| crystal | space group | method | remark | result | experiment |
|---|---|---|---|---|---|
| NaMnP | Pnma | r2SCAN+rVV10 | - | max. atomic moment 3.89 μB; Js 0.00 T; FM stabilisation energy against the most favourable competing order -388 meV per magnetic atom | NaMnP (PbFCl type, P4/nmm): ordered moment 3.65 μB (for Mn, extrapolated to 0 K) |
| FeHNaO5P | P-1, triclinic | r2SCAN+U | - | max. atomic moment 4.04 μB; Js 0.00 T; FM stabilisation energy against the most favourable competing order -65 meV per magnetic atom | - |
| Br7Fe2Rb | C2, monoclinic | r2SCAN+rVV10 | - | max. atomic moment 3.72 μB; Js 0.00 T; FM stabilisation energy against the most favourable competing order -45.6 meV per magnetic atom | - |
| La2Mn2GaGe3 | I-4m2 | DFT (r2SCAN) | - | max. atomic moment 3.73 μB; Js 0.00 T; magnitude of the spin polarization at the Fermi level 0.0 %; FM stabilisation energy against the most favourable competing order -105.3 meV per magnetic atom | - |
| Ca3Mn2Ni7 | R3m, rhombohedral | DFT (r2SCAN) | - | max. atomic moment 3.69 μB; Js 0.65 T; magnitude of the spin polarization at the Fermi level 40 %; FM stabilisation energy against the most favourable competing order 25.9 meV per magnetic atom | - |
| C2CrO7Rb3 | P2/m, monoclinic | r2SCAN+U | - | max. atomic moment 2.28 μB; Js 0.00 T; FM stabilisation energy against the most favourable competing order -109 meV per magnetic atom | - |
| RhCu2 | P-3m1 | DFT (r2SCAN) | the magnetic order is undecided | max. atomic moment 0.29 μB; Js 0.00 T; magnitude of the spin polarization at the Fermi level 0.0 %; FM stabilisation energy against the most favourable competing order -1 meV per magnetic atom | - |
| Mn5N3 | I4/mmm, tetragonal | DFT (r2SCAN) | - | max. atomic moment 3.39 μB; Js 0.00 T; magnitude of the spin polarization at the Fermi level 0.0 %; FM stabilisation energy against the most favourable competing order -259.4 meV per magnetic atom | - |
| manganese orthosilicate olivine | - | r2SCAN+U | - | max. atomic moment 4.26 μB; Js 0.00 T; FM stabilisation energy against the most favourable competing order -23 meV per magnetic atom | ordered moment 5 μB (orthorhombic, for Mn, 4.2 K) |
| TiV2P2S | P63/mmc | DFT (r2SCAN) | - | max. atomic moment 1.93 μB; Js 0.00 T; magnitude of the spin polarization at the Fermi level 0.0 % | - |
| Ti3In | Pmmn | DFT (r2SCAN) | - | max. atomic moment 0.65 μB; Js 0.00 T; magnitude of the spin polarization at the Fermi level 0.0 % | - |
| F4ORuSr | C2/c, monoclinic | DFT (r2SCAN) | - | max. atomic moment 0.78 μB; Js 0.00 T; FM stabilisation energy against the most favourable competing order -135.4 meV per magnetic atom | - |
| MnN2Sn | Pna2_1, orthorhombic | DFT (r2SCAN) | - | max. atomic moment 3.87 μB; Js 0.00 T; FM stabilisation energy against the most favourable competing order -154 meV per magnetic atom | - |
| CuFe2Na2O6 | P1, triclinic | DFT (r2SCAN) | - | max. atomic moment 3.75 μB; Js 0.00 T; FM stabilisation energy against the most favourable competing order -54 meV per magnetic atom | - |
| EuHfN2 | R-3m, rhombohedral | DFT (r2SCAN) | - | max. atomic moment 6.49 μB; Js 0.00 T; magnitude of the spin polarization at the Fermi level 0.0 %; FM stabilisation energy against the most favourable competing order -20 meV per magnetic atom | - |
| Cl6CuNaRb2 | P-3m1, trigonal | r2SCAN+rVV10 | - | max. atomic moment 0.80 μB; Js 0.00 T; FM stabilisation energy against the most favourable competing order -26.6 meV per magnetic atom | - |